Relaxed structures from a DFT study of the aqueous cleavage of the In-N bond of InCl2(H2O)-NH2 (a cluster model of InN) by acid hydrolysis with H3O⁺; 3 further explicit waters, hydrolysis

They can include metastable forms and fragments. Learned potentials proposed many of the starting structures.

The products' complex (2 Cl, 13 H, 1 In, 1 N and 5 O atoms, charge +1, singlet), relaxed in B3LYP-D4 in a continuum of water:
22
pbc="F F F"
O 1.5 0.654 -1.954
In 0.72 1.339 0.118
Cl 0.031 3.611 -0.556
Cl 3.052 1.791 0.727
N -0.609 -1.919 -1.666
O -1.092 0.369 -0.393
O -1.353 -0.829 1.976
O 1.175 -0.857 0.795
O 0.016 1.489 2.309
H 0.829 0.717 -2.656
H 2.273 1.14 -2.288
H -1.413 -2.553 -1.629
H -0.344 -1.773 -2.646
H -1.719 0.979 -0.81
H -0.499 2.285 2.52
H 0.18 -2.349 -1.171
H -1.55 -0.461 1.075
H -2.155 -1.268 2.295
H -0.846 -0.978 -1.198
H 0.427 -1.168 1.352
H -0.592 0.72 2.454
H 1.969 -0.94 1.347
